{"compound": "B20 RhSi", "space_group": "P213", "system": "(001) top surface, current along [100], single crystal with fully diffuse surfaces", "method": "r2SCAN + a Boltzmann size-effect model", "remark": "not checked against measurements; its bulk resistivity comes from a calculation that missed its lab check; leaves out conduction by topological surface states", "electrical resistivity at T = 295 K for a square cross-section interconnect line with 5 nm width [μΩ·cm]": 217, "electrical resistivity at T = 295 K for a square cross-section interconnect line with 10 nm width [μΩ·cm]": 148, "electrical resistivity at T = 295 K for a square cross-section interconnect line with 20 nm width [μΩ·cm]": 108}
{"compound": "C40 VSi2", "space_group": "P6_222, no. 180", "system": "orientation-averaged, single crystal, diffuse surface scattering (p = 0)", "method": "PBEsol + a Boltzmann size-effect model", "remark": "not checked against measurements; its bulk resistivity comes from a calculation that missed its lab check", "electrical resistivity at T = 295 K for a square cross-section interconnect line with 5 nm width [μΩ·cm]": 85.7, "electrical resistivity at T = 295 K for a square cross-section interconnect line with 10 nm width [μΩ·cm]": 68.0, "electrical resistivity at T = 295 K for a square cross-section interconnect line with 20 nm width [μΩ·cm]": 59.3, "electrical resistivity at T = 295 K for a square cross-section interconnect line with 50 nm width [μΩ·cm]": 54.3}
{"compound": "LiPt", "space_group": "P-6m2", "system": "(0001) top surface, current along [11-20], single crystal with fully diffuse surfaces", "method": "r2SCAN + a Boltzmann size-effect model", "remark": "not checked against measurements; its bulk resistivity comes from a calculation that missed its lab check", "electrical resistivity at T = 295 K for a square cross-section interconnect line with 5 nm width [μΩ·cm]": 9.28, "electrical resistivity at T = 295 K for a square cross-section interconnect line with 10 nm width [μΩ·cm]": 6.71, "electrical resistivity at T = 295 K for a square cross-section interconnect line with 20 nm width [μΩ·cm]": 5.22}
{"compound": "RuSb", "space_group": "Pnma, no. 62", "system": "(111)-oriented single crystal, current in the (111) plane at 90° to [1-10], completely diffuse boundary scattering at the surfaces", "method": "r2SCAN + a Boltzmann size-effect model", "remark": "not checked against measurements; its bulk resistivity comes from a calculation that missed its lab check", "electrical resistivity at T = 295 K for a square cross-section interconnect line with 5 nm width [μΩ·cm]": 96.8, "electrical resistivity at T = 295 K for a square cross-section interconnect line with 10 nm width [μΩ·cm]": 81.9, "electrical resistivity at T = 295 K for a square cross-section interconnect line with 20 nm width [μΩ·cm]": 74.8}
{"compound": "Zr2Si", "space_group": "I4/mcm, no. 140", "system": "monocrystalline with (001) top facet, current flow along [100], zero surface specularity", "method": "r2SCAN + a Boltzmann size-effect model", "remark": "not checked against measurements; its bulk resistivity comes from a calculation that missed its lab check", "electrical resistivity at T = 295 K for a square cross-section interconnect line with 5 nm width [μΩ·cm]": 91.1, "electrical resistivity at T = 295 K for a square cross-section interconnect line with 10 nm width [μΩ·cm]": 60.7, "electrical resistivity at T = 295 K for a square cross-section interconnect line with 20 nm width [μΩ·cm]": 45.4}
{"compound": "rocksalt SnP", "system": "(110)-oriented single crystal, current in the (110) plane at 90° to [1-10], completely diffuse boundary scattering at the surfaces", "method": "r2SCAN + a Boltzmann size-effect model", "remark": "not checked against measurements; its bulk resistivity comes from a calculation that missed its lab check", "electrical resistivity at T = 295 K for a square cross-section interconnect line with 5 nm width [μΩ·cm]": 19.6, "electrical resistivity at T = 295 K for a square cross-section interconnect line with 10 nm width [μΩ·cm]": 14.4, "electrical resistivity at T = 295 K for a square cross-section interconnect line with 20 nm width [μΩ·cm]": 11.7}
{"compound": "β′-AgZn", "system": "(110)-oriented single crystal, current in the (110) plane at 90° to [001], completely diffuse boundary scattering at the surfaces", "method": "r2SCAN + a Boltzmann size-effect model", "remark": "not checked against measurements; its bulk resistivity comes from a calculation that missed its lab check", "electrical resistivity at T = 295 K for a square cross-section interconnect line with 5 nm width [μΩ·cm]": 24.0, "electrical resistivity at T = 295 K for a square cross-section interconnect line with 10 nm width [μΩ·cm]": 14.3, "electrical resistivity at T = 295 K for a square cross-section interconnect line with 20 nm width [μΩ·cm]": 9.54}
{"compound": "NiAs-type NiBi", "space_group": "P63/mmc", "system": "(11-20) top surface, current along [0001], single crystal with fully diffuse surfaces", "method": "r2SCAN + a Boltzmann size-effect model", "remark": "not checked against measurements; its bulk resistivity comes from a calculation that missed its lab check", "electrical resistivity at T = 295 K for a square cross-section interconnect line with 5 nm width [μΩ·cm]": 39.8, "electrical resistivity at T = 295 K for a square cross-section interconnect line with 10 nm width [μΩ·cm]": 26.1, "electrical resistivity at T = 295 K for a square cross-section interconnect line with 20 nm width [μΩ·cm]": 18.9}
{"compound": "LaOs2Si2", "space_group": "I4/mmm, no. 139", "system": "monocrystalline with (110) top facet, current flow along [1-11], zero surface specularity", "method": "r2SCAN + a Boltzmann size-effect model", "remark": "not checked against measurements; its bulk resistivity comes from a calculation that missed its lab check", "electrical resistivity at T = 295 K for a square cross-section interconnect line with 5 nm width [μΩ·cm]": 38.8, "electrical resistivity at T = 295 K for a square cross-section interconnect line with 10 nm width [μΩ·cm]": 26.7, "electrical resistivity at T = 295 K for a square cross-section interconnect line with 20 nm width [μΩ·cm]": 20.8}
{"compound": "Pd2B", "space_group": "Pnnm", "system": "(001) top surface, current in that plane and perpendicular to [100], single crystal with fully diffuse surfaces", "method": "r2SCAN + a Boltzmann size-effect model", "remark": "not checked against measurements; its bulk resistivity comes from a calculation that missed its lab check", "electrical resistivity at T = 295 K for a square cross-section interconnect line with 5 nm width [μΩ·cm]": 23.9, "electrical resistivity at T = 295 K for a square cross-section interconnect line with 10 nm width [μΩ·cm]": 16.0, "electrical resistivity at T = 295 K for a square cross-section interconnect line with 20 nm width [μΩ·cm]": 11.9}
{"compound": "L12 Al3Lu", "system": "orientation-averaged, single crystal, diffuse surface scattering (p = 0)", "method": "RPBE + a Boltzmann size-effect model", "remark": "not checked against measurements; its bulk resistivity comes from a calculation that missed its lab check", "electrical resistivity at T = 295 K for a square cross-section interconnect line with 5 nm width [μΩ·cm]": 33.6, "electrical resistivity at T = 295 K for a square cross-section interconnect line with 10 nm width [μΩ·cm]": 21.4, "electrical resistivity at T = 295 K for a square cross-section interconnect line with 20 nm width [μΩ·cm]": 15.1, "electrical resistivity at T = 295 K for a square cross-section interconnect line with 50 nm width [μΩ·cm]": 11.4}
{"compound": "ScCu2", "space_group": "I4/mmm, no. 139", "system": "(101)-oriented single crystal, current in the (101) plane at 90° to [010], completely diffuse boundary scattering at the surfaces", "method": "r2SCAN + a Boltzmann size-effect model", "remark": "not checked against measurements; its bulk resistivity comes from a calculation that missed its lab check", "electrical resistivity at T = 295 K for a square cross-section interconnect line with 5 nm width [μΩ·cm]": 44.7, "electrical resistivity at T = 295 K for a square cross-section interconnect line with 10 nm width [μΩ·cm]": 29.5, "electrical resistivity at T = 295 K for a square cross-section interconnect line with 20 nm width [μΩ·cm]": 21.7}
{"compound": "ScGe", "space_group": "Cmcm, no. 63", "system": "(101)-oriented single crystal, current in the (101) plane at 90° to [10-1], completely diffuse boundary scattering at the surfaces", "method": "r2SCAN + a Boltzmann size-effect model", "remark": "not checked against measurements; its bulk resistivity comes from a calculation that missed its lab check", "electrical resistivity at T = 295 K for a square cross-section interconnect line with 5 nm width [μΩ·cm]": 113, "electrical resistivity at T = 295 K for a square cross-section interconnect line with 10 nm width [μΩ·cm]": 70.8, "electrical resistivity at T = 295 K for a square cross-section interconnect line with 20 nm width [μΩ·cm]": 50.5}
{"compound": "TaPd2", "space_group": "Immm", "system": "(011) top surface, current along [100], single crystal with fully diffuse surfaces", "method": "r2SCAN + a Boltzmann size-effect model", "remark": "not checked against measurements; its bulk resistivity comes from a calculation that missed its lab check", "electrical resistivity at T = 295 K for a square cross-section interconnect line with 5 nm width [μΩ·cm]": 27.2, "electrical resistivity at T = 295 K for a square cross-section interconnect line with 10 nm width [μΩ·cm]": 20.1, "electrical resistivity at T = 295 K for a square cross-section interconnect line with 20 nm width [μΩ·cm]": 16.4}
{"compound": "V3B2", "space_group": "P4/mbm, no. 127", "system": "monocrystalline with (100) top facet, current flow along [001], zero surface specularity", "method": "r2SCAN + a Boltzmann size-effect model", "remark": "not checked against measurements; its bulk resistivity comes from a calculation that missed its lab check", "electrical resistivity at T = 295 K for a square cross-section interconnect line with 5 nm width [μΩ·cm]": 27.0, "electrical resistivity at T = 295 K for a square cross-section interconnect line with 10 nm width [μΩ·cm]": 17.1, "electrical resistivity at T = 295 K for a square cross-section interconnect line with 20 nm width [μΩ·cm]": 11.9}
{"compound": "ScRu3C", "space_group": "Pm-3m, no. 221", "system": "(111)-oriented single crystal, current in the (111) plane at 90° to [10-1], completely diffuse boundary scattering at the surfaces", "method": "r2SCAN + a Boltzmann size-effect model", "remark": "not checked against measurements; its bulk resistivity comes from a calculation that missed its lab check", "electrical resistivity at T = 295 K for a square cross-section interconnect line with 5 nm width [μΩ·cm]": 37.9, "electrical resistivity at T = 295 K for a square cross-section interconnect line with 10 nm width [μΩ·cm]": 25.5, "electrical resistivity at T = 295 K for a square cross-section interconnect line with 20 nm width [μΩ·cm]": 19.2}